{"compound": "perovskite CsCdF3", "method": "LDA+U", "computed band gap [eV]": 3.1}
{"compound": "Pb2TiO4", "space_group": "I4/mmm", "method": "TASK", "computed band gap [eV]": 2.0}
{"compound": "ordered Sn0.1Si0.9", "space_group": "#119", "method": "LAK", "computed band gap [eV]": 0.8}
{"compound": "Cu3CoNi2P3", "space_group": "#38", "system": "-1.5% biaxial strain in the (010) plane", "method": "PBE+rVV10L", "computed band gap [eV]": 0.0}
{"compound": "cubic AlN", "space_group": "#216", "system": "-1.6% biaxial strain in the (001) plane", "method": "DFT-HSE06", "computed band gap [eV]": 4.5, "experimental value": "unstrained AlN (zincblende, F-43m): band gap = 5.34 eV"}
{"compound": "Li2TaSbO6", "space_group": "#148", "method": "HSE06@PBE", "computed band gap [eV]": 4.7}
{"compound": "SiSSe", "space_group": "#156", "system": "on the lattice of GeSSe", "method": "PBE0", "computed band gap [eV]": 2.1}
{"compound": "Ta2O5", "space_group": "#59", "method": "DFT-PBE", "computed band gap [eV]": 2.3, "experimental value": "Ta2O5 (phase not stated): band gap = 4.1 eV (approximate value)"}